First-principles data

cyclo[C(CHC)CHCHCHCH]* → cyclo[C(CHC)CCHCHCH]* + H* on Ir(111); rev-vdW-DF2; C-H bond length in the transition state (breaking bond) 1.56 angstrom; modulus of the imaginary harmonic frequency of the transition structure on a rigid slab 866 1/cm; net QTAIM charge on the adsorbate in the transition state -0.60 e; ZPE correction to the forward barrier -0.17 eV
Mg-doped tetragonal (P42/nmc) Hf0.5Zr0.5O2 with Mg on 3.12% of cation sites and compensating vacancies on 1.56% of O sites, epitaxially strained to the (001) plane of the polar phase at 0% biaxial strain, in its own lowest-energy orientation, single Zr16Hf15MgO63 SQS; r²SCAN (remark: not checked against measurements; the cell is held, and may deform if free); ⟨ε_∞⟩ 4.81
amorphous indium-zinc oxide (1:1 In:Zn), O atom (bonded to 1 In and 3 Zn; 3.51 Å from the defect) at interstitial H (charge -1; as a hydroxyl; nearest metals In at 2.3 Å, In at 2.7 Å, Zn at 2.8 Å, In at 2.8 Å and Zn at 3.0 Å); r²SCAN (remark: not checked against measurements; a learned potential made the glass; it may ionize in a larger cell; metals trap two of the electrons, and in HSE06 such forms are almost never as stable as charge +1; includes a lasting rearrangement of the glass; without the cell's charged background, about 0.2 eV higher per unit of positive charge; with the core hole its sign may differ); initial-state O 1s core-level binding energy shift relative to the O average in the defect-free film 0.11 eV; O 1s BE shift (initial state only, same atom, defective minus pristine) 0.04 eV
reaction RuCp2* + H* → Ru(Cp)* + CpH* on Ru(10-11); harmonic transition-state theory on rev-vdW-DF2 (remark: this method missed its lab check on barriers; the path may rise further; a lower path, on which other bonds change too, may exist; only an estimate, as no saddle converged); log10 k_fwd (s⁻¹ per site, unit coverages) at 200 °C -2.9; log10 k_fwd (s⁻¹ per site, unit coverages) at 300 °C -0.2; log10 k_fwd (s⁻¹ per site, unit coverages) at 400 °C 1.8; log10 of the backward rate constant in site⁻¹ s⁻¹ at 300 °C and unit coverages -20.3
am-Ga2O3, O atom (bonded to 3 Ga; to 4 Ga without the defect; 2.54 Å from the defect) at an O vacancy (charge 0; the missing O was bonded to 3 Ga; nearest metals Ga at 1.5 Å, Ga at 1.6 Å, Ga at 2.2 Å, Ga at 3.4 Å and Ga at 3.5 Å); HSE06 on r2SCAN geometries (remark: such values missed their lab check; a learned potential made the glass); NQCC C_Q for ¹⁷O 4.98 MHz
amorphous phase of In-Ga-Zn-O with 1:1:4 cation stoichiometry, O atom (neighbours Zn at 1.95 Å (which has 5 O), Zn at 2.02 Å (4 O), Zn at 2.05 Å (4 O), In at 2.09 Å (5 O)), melt-quench model no. 3, without defects, 1 eV smearing, energy calibration from the experimental ZnO peak position; r2SCAN with a full core hole (remark: not checked against measurements; a learned potential made the glass); X-ray absorption cross-section σ at O K-edge peak 1 of 3 1.16 Mb; X-ray absorption cross-section σ at the 2nd of 3 O K-edge peaks 0.55 Mb; O K-edge absorption cross section at the 3rd of 3 peaks 0.39 Mb
bare C54-TiSi2(001), F atom (bonded to Ti of the surface; one of 2 alike) of reacted XeF2 (split into Xe (on Ti) and 2 × F (on Ti)), coverage 0.64 per nm²; RPBE ΔSCF on r2SCAN+rVV10 geometries (remark: not checked against measurements; the thin slab distorts; the surface is metastable, as it has a lower form; other products may be lower); F 1s BE shift (after adding the work function of the surface without adsorbates, reference: F attached to Xe in XeF2 vapor) -3.88 eV
t-HfO2 (001) slab in vacuum (P42/nmc, 4 cation layers), indexed with a = 3.6 Å, b = 3.6 Å, c = 5.2 Å, coverage of 2 H2O per 25 Å² on each surface; HSE06 on r2SCAN+rVV10 geometries (remark: not checked against measurements; the film left that phase as it relaxed, and what it became depends on the search; sensitive to the arrangement of H); absolute difference in E_vac between the top and bottom surfaces 0.00 eV
AlN (P63mc), ordered alloy with Ga on 1 of 4 Al sites, wurtzite structure, neutral Al3GaN4 cell of symmetry P3m1, Ga fills whole (0001) planes, in shear on (10-10) along [-12-10], other stresses relaxed; r²SCAN; shear-induced dilatation at 1.4% shear strain 0.0 %; shear-induced dilatation at 3.5% shear strain 0.0 %; shear-induced dilatation at 7% shear strain -0.1 %; shear-induced dilatation at 10.5% shear strain -0.3 %; shear-induced dilatation at 14% shear strain -0.6 %; shear-induced dilatation at 17.5% shear strain -1.1 %
*CH3N(C)CH2CNCH + *O → *CH3N(C)CH2CNC + *OH on Ni(111); r2SCAN+rVV10//rev-vdW-DF2 (remark: the same calculation in rev-vdW-DF2 missed its lab check); activation energy relative to the separately adsorbed reactants 1.21 eV
Mn-substituted Pbca Hf0.5Zr0.5O2 (antipolar orthorhombic), Mn/(all cations) = 9.38%, compensating O vacancy site fraction = 4.69%, relaxed lattice parameters and positions (zero stress), one Zr15Hf14Mn3O61 SQS, no configurational averaging; r2SCAN+rVV10; cell volume divided by the number of cation sites 33.23 Å^3; total magnetization of the cell, spin only, initialized ferromagnetically 15 μ_B
MgCp2 adsorbed on Si(111), with one CH3 on each top Si atom, intact molecule, surface coverage 0.87 nm^-2; RPBE-D3//r2SCAN+rVV10 (remark: not checked against measurements); adsorption energy, defined as E(adsorbate/surface) − E(surface) − E(free adsorbate) -0.36 eV
clean RuAl(110) surface, surface Ru atom (bonded to 6 Al and 4 Ru, and to C and O of the adsorbate; 0.2 Å above the adsorbate-free surface's top heavy atom) beside intact adsorbed CO2, adsorption density 1.00 nm⁻²; r2SCAN on r2SCAN+rVV10 geometries; Bader effective charge of ruthenium in the ground state -1.33 e; Bader charge on core-ionised Ru, counting the hole's positive charge -1.25 e
gas-phase reaction Ge(NHMe)4 → GeH(NHMe)3 + HN=CH2; PBE0-D3(BJ); magnitude of the imaginary vibrational frequency at the first-order saddle point 626 1/cm; breaking C-H bond length in the transition state 1.896 angstrom; breaking Ge-N bond length in the transition state 2.111 angstrom; Ge···H separation in the TS structure for the nascent bond 1.758 angstrom
alpha-quartz SiO2, C interstitial, in the q = 0 charge state; r²SCAN (remark: such values missed their lab check); initial-state O 1s ΔBE referenced to the defect-free host (1 atom, distance to defect center 3.2 Å, algebraic minimum over 2 nonequivalent sites at that distance) -0.19 eV; initial-state O 1s core-level shift (CLS, binding-energy scale) from pristine bulk for one atom in the shell 3.2 Å from the defect center, higher in value of the shell's 2 site classes 0.16 eV; initial-state O 1s core-level shift ΔE_B with respect to the perfect crystal for the atom at 3.3 Å from the defect centre 0.07 eV; initial-state O 1s core-level shift ΔE_B with respect to the perfect crystal for the atom at 3.4 Å from the defect centre 0.11 eV; initial-state O 1s core-level shift ΔE_B with respect to the perfect crystal for the atom at 4.8 Å from the defect centre -0.13 eV
tetragonal (P42/nmc) ZrO2 with Sc on 6.25% of the cation sites and compensating vacancies on 1.56% of the O sites, clamped to the polar phase's (001) plane at -3% biaxial strain, in its own lowest orientation, one quasi-random Zr30Sc2O63 cell; GGA-PBEsol (remark: the same calculation in r2SCAN+rVV10 missed its lab check); total energy relative to the ferroelectric orthorhombic (Pca2_1) film -26.4 meV per formula unit
8-formula-unit SrTiO3 perovskite supercell with 1 Nb substituted for Ti and 1 N for O, stress-free P1 cell, most stable ordering found, pseudocubic frame with a ≤ b ≤ c; r2SCAN+rVV10 (remark: not checked against measurements); cell parameter a 3.897 angstrom; b 3.897 angstrom; lattice parameter c 3.962 angstrom; V_cell/Z 60.17 Å^3; average bond angle at the anions bridging octahedra 170.5 deg
Cu(111) (clean surface), reaction HfCp(NMe2)3 → C11H22HfN3* + H* (by C-H scission; HfCp(NMe2)3 = (cyclopentadienyl)tris(dimethylamido)hafnium) at a full inhibitor layer of trichloro(propyl)silane (bound by Si(nPr)Cl3 → SiC3H7Cl2* + Cl*; 2.0 per nm²), slab cell with a surface area of 1.48 nm²; r2SCAN+rVV10 (remark: not checked against measurements; the inhibitors move aside, over an unknown barrier); TS energy relative to separated reactants 0.06 eV; transition-state energy relative to the adsorbed state 0.91 eV; shift of the transition-state energy by the inhibitor, inhibited less uninhibited surface, each at its best site 0.71 eV
am-In2O3, O atom (bonded to 4 In; 3.25 Å from the defect) at an O vacancy (charge 0; the missing O was bonded to 3 In; nearest metals In at 1.8 Å, In at 1.8 Å, In at 2.5 Å, In at 3.4 Å and In at 3.7 Å); HSE06 on r2SCAN geometries (remark: such values missed their lab check; a learned potential made the glass); NQCC C_Q for ¹⁷O -2.44 MHz
the gas-phase reaction InMe3(SMe2) → InMe3 + Me2S; a collision-limit estimate on r2SCAN-D4//PBE0-D3(BJ) (remark: not checked against measurements); upper bound on log10(k∞/s⁻¹) at 200 °C 11.4; upper bound on log10(k∞/s⁻¹) at 300 °C 12.5
fourth transition state in the aqueous cleavage of the Si-O bond of SiF3-OSi(OH)3 (a cluster model of SiO2) by acid hydrolysis with H3O⁺, 3 further explicit waters, etchant at 1 mol/L, associative path; at this point: Si-O breaks; B3LYP-D4/C-PCM; d(Si–O) for the bond to the leaving group 2.487 angstrom; unsigned wavenumber of the imaginary mode 36 1/cm
gaseous Mo(EtCp)H2, name: (ethylcyclopentadienyl)dihydridomolybdenum; B2GP-PLYP-D3(BJ)//ωB97X-D3(BJ); doublet–quartet electronic energy gap (E_D − E_Q) 0.13 eV
(100)-oriented Si substrate (2×1, every dimer atom bonded to one Cl) relative to an amorphous SiO2 substrate (4.1 OH/nm²), initial uptake of Ge2H6 with no inhibitor, at 10 Pa precursor; transition-state theory on HSE06-D3(BJ)//r2SCAN+rVV10 (no better than guessing on published processes) (remark: r2SCAN+rVV10 missed its lab check on sticking probabilities; first steps on ideal surfaces, not a film's selectivity; one patch of a glass that a learned potential made; the limits are for a further step that takes 1 s or no time; the slab has a lower form; this approach missed its lab check on selectivity; uptake on Cl-terminated Si may be too low); lower bound of the common logarithm of the Cl-terminated Si to SiO2 uptake-rate ratio at T = 400 °C -7.1; lower bound of the common logarithm of the Cl-terminated Si to SiO2 uptake-rate ratio at T = 500 °C -7.9; lower bound of the common logarithm of the Cl-terminated Si to SiO2 uptake-rate ratio at T = 600 °C -8.6; upper-bound log10 relative uptake rate on Cl-passivated Si with respect to SiO2 at 400 °C -0.1; upper-bound log10 relative uptake rate on Cl-passivated Si with respect to SiO2 at 500 °C 0.0; upper-bound log10 relative uptake rate on Cl-passivated Si with respect to SiO2 at 600 °C 0.0
gas-phase reaction Al(CH3CH(CH2)CH3)F2 → Al(CH3CHCH2)F2 + CH3; a collision-limit estimate on CCSD(T)//PBE0-D3(BJ) with Lindemann falloff (remark: not checked against measurements); upper bound on the rate constant as log10(k/s⁻¹), 300 °C, 100 Pa N2 -11.5